DFT results

formula	symmetry	case	method	remark	result	lab value
SrZrCo4Ge4	C2/m	-	DFT-PBEsol	-	volume 15 Å³/atom	-
LuYAl2O6	P4/mmm	-	DFT-PBEsol	-	mean electron effective mass 0.44 m_e	-
tetragonal Sn5CdO6	#99	at a pressure of 4 GPa	PBE+D3(BJ)	doubtful	density of states within about 0.4 eV of the Fermi level 0.186 states/eV per atom	-
tetragonal Mg2SnSiN4	#82	+1.6% uniaxial deformation along [001]	DFT-PBE	-	mean transverse strain -0.612 %	-
orthorhombic Cd2Sn2S3Te	#47	at a pressure of 4 GPa	RPBE	-	density of states within about 0.2 eV of the Fermi level 0.195 states/eV per atom	-
tetragonal Na3Cl2Br	#139	under biaxial strain of +3% in the (110) plane	SevenNet-0 (machine-learned potential)	without LO-TO splitting	highest zone-center phonon frequency 183 cm-1	-
2H-CuInO2	#194	-	DFT (LDA)	-	calculated smallest direct gap 0.720 eV	-
rhombohedral Bi2TeI	#166	under biaxial strain of -2.4% in the (0001) plane	PET-MAD-S 1.6+D3(BJ) (machine-learned potential)	-	volume 37 Å³/atom	-
monoclinic PdNi7	#10	under biaxial strain of -1.5% in the (001) plane	DFT (LDA)	-	density of states within about 0.2 eV of the Fermi level 1.668 states/eV per atom; spin polarisation near the Fermi level -77.46 %; largest spin moment on one atom 0.652 μB	-
InS	-	freestanding sheet	DFT (r2SCAN)	-	lowest optical phonon at the zone centre (negative if imaginary) 45.22 cm⁻¹	-
HfVS4	-	freestanding sheet, -1.6% in-plane uniaxial strain perpendicular to the shortest lattice vector	DFT-PBE	-	calculated band gap 0.0 eV	-
trigonal LiSbO2	#156	at a pressure of 4 GPa	PBE+D3(BJ)	-	hole mass (harmonic mean over directions) 0.249 m_e	-
hexagonal GaP	-	under biaxial strain of +2% in the (0001) plane	GFN1-xTB (tight binding)	-	energy relative to the unstrained cell 8.374 meV/atom; mean in-plane stress, positive in tension 2.877 GPa	-
zinc-blende CdTe	F-43m	on the lattice of HgTe	PET-OMat-S (machine-learned potential)	-	longitudinal speed of sound in a polycrystal 2.992 km/s; transverse speed of sound in a polycrystal 1.542 km/s; elastic Debye temperature 154.2 K	unstrained CdTe (F-43m): longitudinal speed of sound = 3.08 km/s; unstrained CdTe (cubic, F-43m): Debye temperature = 162 K (300 K); unstrained CdTe (zincblende, F-43m): transverse speed of sound = 1.7 km/s (300 K)
orthorhombic KScHf2O6	#38	at a pressure of 10 GPa	DFT (r2SCAN)	-	hole mass (harmonic mean over directions) 1.692 m_e	-
tetragonal NaLaPb2O6	#121	-	rev-vdW-DF2	doubtful: the gap is so narrow that the bands may be crossed or inverted	calculated smallest direct gap 0.067 eV	-
cubic MnAuNiIn	#216	-	DFT-PBEsol	-	net magnetic moment 1.0 μB/atom	-
hexagonal CdGeAs4N2	#187	-	DFT-PBEsol	-	density of states within about 0.2 eV of the Fermi level 0.440 states/eV per atom	-
SrZrO3	P4mm	-	DFT (r2SCAN)	-	density 5.259 g/cm³; mean distance to the nearest neighbour 2.182 Å; lattice constant a 4.137 Å; lattice constant c 4.184 Å	SrZrO3 (Pnma): density = 5.45 g/cm³
W3MoSe8	Pmm2	at 1.5 GPa	GLLB-SC	doubtful	mean electron effective mass 0.69 m_e	-
SiC	P3m1	+1.5% biaxial strain in the (0001) plane, other dimensions held	TASK	-	calculated band gap 2.4 eV	unstrained SiC (4H, P63mc): band gap = 3.2 eV (298 K)
monoclinic Zr2Si2SO7	#8	-	DFT-PBE	-	volume 13 Å³/atom	-
tetragonal Hf2CN	#123	under biaxial strain of -1.6% in the (001) plane	DFT-PBE	-	calculated band gap 0.0 eV	-
InGa	Aem2	+2.4% uniaxial strain along [001], other dimensions held	DFT (r2SCAN)	-	mean distance to the nearest neighbour 2.714 Å; shortest distance from In to its first shell of neighbours 2.836 Å; longest distance from In to its first shell of neighbours 3.182 Å	-